Calculations on FeCuLa$_2$O$_6$ in R$\bar{3}$ with r2SCAN+U yield a volume per atom of 12 Å3/atom.